1. a-SiO2 with a surface OH coverage of 4.1 per nm², reaction O-H* + HfCp2Cl2 → O-Hf(C5H5)2Cl* + HCl (HfCp2Cl2 = dichlorobis(cyclopentadienyl)hafnium), 1.45 nm² surface unit cell: rev-vdW-DF2//r2SCAN+rVV10 (remark: r2SCAN+rVV10 missed its lab check on barriers; a lower path may exist; one patch of a glass that a learned potential made; the slab has a lower form) transition-state energy (relative to the separated reactants) -0.29 eV
2. bare Ru(0001), reaction HfCp(NMe2)3 → C11H22HfN3* + H* (by C-H scission; HfCp(NMe2)3 = (cyclopentadienyl)tris(dimethylamido)hafnium) at a full inhibitor layer of butylphosphonic acid (bound by BuPO3H2 → PC4H10O3* + ½ H2; 5.7 per nm²), less one molecule per cell,, 1.57 nm² cell: optB88-vdW//r2SCAN+rVV10 (remark: not checked against measurements; from a constrained structure, not a true saddle; the reference layer relaxed to a lower form) transition-state energy (relative to the separated reactants) 4.54 eV, activation barrier (from the adsorbed state) 5.40 eV, shift of the transition-state energy by the inhibitor (inhibited less uninhibited surface, each at its best site) 6.71 eV
3. bare W(110) surface, reaction Hf(NMe2)4 → C8H23HfN4* + H* (by C-H scission; Hf(NMe2)4 = tetrakis(dimethylamido)hafnium) at a full inhibitor layer of ethanol (bound by EtOH → C2H5O* + ½ H2; 6.7 per nm²), less one molecule per cell,, 1.48 nm² surface unit cell: rev-vdW-DF2//r2SCAN+rVV10 (remark: not checked against measurements; the reference layer relaxed to a lower form) transition-state energy (relative to the separated reactants) 0.90 eV, shift of the transition-state energy by the inhibitor (inhibited less uninhibited surface, each at its best site) 3.94 eV, reaction energy (from the separated reactants to the adsorbed products) 0.84 eV
4. amorphous Al2O3 with 7.2 OH per nm², reaction [CHO2]* + MoO2Cl2 → Cl* + [CHO2]MoO2Cl* at a full inhibitor layer of HCOOH (bound by HCOOH + OH* → CHO2* + H2O; 4.5 per nm²), less one molecule per cell,, 1.11 nm² cell: ωB97M-V//r2SCAN+rVV10 (remark: not checked against measurements; one patch of a glass that a learned potential made; other bonds change too; the slab has a lower form) transition-state energy (relative to the separated reactants) -0.05 eV, activation barrier (from the adsorbed state) 0.83 eV, reaction energy (from the separated reactants to the adsorbed products) -0.66 eV
5. amorphous Si3N4, surface groups: 4.3 NH2/nm² + 4.3 NH/nm², reaction N-H* + Ru(dmpd)2 → N-Ru(dmpd)* + Hdmpd (Ru(dmpd)2 = bis(2,4-dimethylpentadienyl)ruthenium) at a full inhibitor layer of acetic acid (bound by AcOH + NH2* → C2H3O2* + NH3; 4.3 per nm²), 1.16 nm² surface unit cell: ωB97M-V//r2SCAN+rVV10 (remark: not checked against measurements; a higher saddle may lie on the way; a spectator ligand has slipped on or left its metal; its edge-sharing tetrahedra may be unusually reactive; one patch of a glass that a learned potential made; the slab has a lower form) transition-state energy (relative to the separated reactants) 2.71 eV, activation barrier (from the adsorbed state) 3.66 eV, shift of the transition-state energy by the inhibitor (inhibited less uninhibited surface, each at its best site) 2.13 eV